DFT results

* MoReS3Se (P3m1): PBE+D3(BJ) unit cell dimension a 3.204 Å, lattice constant c 12.00 Å, theoretical density 7.119 g/cm^3, average nearest-neighbour interatomic distance 2.417 Å
* WPb2 (P6222), at 0.5 GPa: GGA-PBE unit cell dimension a 5.558 Å, lattice constant c 7.623 Å, theoretical density 14.61 g/cm^3, average nearest-neighbour interatomic distance 2.992 Å, min. W–1NN distance 2.992 Å, largest W–ligand distance in the first coordination shell 3.235 Å
* PbGeCSi (P3m1): rev-vdW-DF2 unit cell dimension a 3.602 Å, lattice constant c 21.82 Å, theoretical density 6.500 g/cm^3, average nearest-neighbour interatomic distance 2.232 Å, min. Ge–1NN distance 2.324 Å, largest Ge–ligand distance in the first coordination shell 2.458 Å
* MgIn2N2 (R-3m): GGA-PBE unit cell dimension a 3.336 Å, lattice constant c 23.29 Å, theoretical density 6.256 g/cm^3, average nearest-neighbour interatomic distance 2.263 Å
* hafnium titanate (Cm): GGA-PBE unit cell dimension a 12.88 Å, b-axis length 3.895 Å, lattice constant c 6.817 Å, theoretical density 5.905 g/cm^3, average nearest-neighbour interatomic distance 1.916 Å, conventional unit cell angle β 107.3 °; vs lab value: HfTiO4 (Pbcn): density 7.21 g/cm³
* CrTiHfN3 (I4mm): GGA-PBEsol unit cell dimension a 3.057 Å, lattice constant c 12.82 Å, theoretical density 8.878 g/cm^3, average nearest-neighbour interatomic distance 2.037 Å, min. N–1NN distance 1.957 Å, largest N–ligand distance in the first coordination shell 2.295 Å
* MnSiO4 (P213): PBE+U unit cell dimension a 7.526 Å
* BaSb2 (P21/m), +1.2% uniaxial strain along [001]: GGA-PBEsol unit cell dimension a 5.162 Å, b-axis length 4.386 Å, lattice constant c 9.260 Å, theoretical density 6.161 g/cm^3, average nearest-neighbour interatomic distance 3.116 Å, min. Sb–1NN distance 2.905 Å
* GaInO3 (C2/m): GGA-PBEsol unit cell dimension a 11.23 Å, b-axis length 3.147 Å, lattice constant c 6.745 Å, theoretical density 6.687 g/cm^3, average nearest-neighbour interatomic distance 1.971 Å, conventional unit cell angle β 104.4 °
* Cs2NiP2O7 (Cc): PBE+U unit cell dimension a 7.626 Å, b-axis length 13.14 Å, lattice constant c 10.08 Å, conventional unit cell angle β 110.8 °
* In2Ga3As5 (Imm2): r²SCAN unit cell dimension a 4.125 Å, b-axis length 20.63 Å, lattice constant c 5.859 Å, theoretical density 5.418 g/cm^3, average nearest-neighbour interatomic distance 2.492 Å, min. Ga–1NN distance 2.460 Å
* ScBiFe2O6 (R3), NM calculation: DFT-LDA unit cell dimension a 5.224 Å, lattice constant c 12.69 Å, theoretical density 7.670 g/cm^3, average nearest-neighbour interatomic distance 1.951 Å
* InSb (Pmmn), -0.5% biaxial strain in the (100) plane: GGA-PBE unit cell dimension a 4.349 Å, b-axis length 6.011 Å, lattice constant c 4.407 Å, theoretical density 6.820 g/cm^3, average nearest-neighbour interatomic distance 3.048 Å, min. Sb–1NN distance 3.048 Å; vs lab value: unstrained InSb (cubic, F-43m): density 5.789 g/cm³ (single crystal, 298 K)
* ZrTaTi2Si4 (Pmmm), -1.2% biaxial strain parallel to (100): GGA-PBEsol unit cell dimension a 3.694 Å, b-axis length 4.380 Å, lattice constant c 7.495 Å, theoretical density 6.576 g/cm^3, average nearest-neighbour interatomic distance 2.615 Å, min. Zr–1NN distance 2.661 Å
* Ti4CdSnC2 (P-6m2), +1.2% biaxial strain parallel to (0001): DFT-LDA unit cell dimension a 3.114 Å, lattice constant c 13.69 Å, theoretical density 6.450 g/cm^3, average nearest-neighbour interatomic distance 2.313 Å, min. Sn–1NN distance 2.906 Å, largest Sn–ligand distance in the first coordination shell 3.114 Å
* Si2GeSn (Pmm2), +3% biaxial strain parallel to (001): DFT-LDA unit cell dimension a 4.144 Å, b-axis length 4.170 Å, lattice constant c 5.583 Å, theoretical density 4.260 g/cm^3, average nearest-neighbour interatomic distance 2.461 Å, min. Si–1NN distance 2.414 Å